Task: estimate the r2SCAN result for tetragonal La4Pd3O8 in I4/mmm (under biaxial strain of +0.8% in the (001) plane).
Answer: lattice constant a 4.173 Å, lattice constant c 25.58 Å, density 7.478 g/cm³, mean distance to the nearest neighbour 2.235 Å, shortest distance from O to its first shell of neighbours 2.086 Å and longest distance from O to its first shell of neighbours 2.405 Å

Task: estimate the r2SCAN result for h-magnesia.
Answer: lattice constant a 3.479 Å, lattice constant c 4.175 Å, density 3.059 g/cm³, mean distance to the nearest neighbour 2.009 Å, shortest distance from O to its first shell of neighbours 2.009 Å and longest distance from O to its first shell of neighbours 2.087 Å
Experimentally, MgO (periclase, Fm-3m) has a density of 3.57 g/cm³ (ceramic, 298 K).

Task: estimate the HSE06+D3 result for SrCaI4 in P2/m (+1% biaxial strain in the (100) plane).
Answer: lattice constant a 7.081 Å, lattice constant b 4.695 Å, lattice constant c 8.163 Å, density 3.888 g/cm³, mean distance to the nearest neighbour 3.186 Å and shortest distance from I to its first shell of neighbours 3.162 Å

Q: What does r2SCAN give for rhombohedral TlTaF6 in R-3m?
A: The lattice constant a is 7.754 Å, the density is 6.122 g/cm³ and the mean distance to the nearest neighbour is 2.037 Å.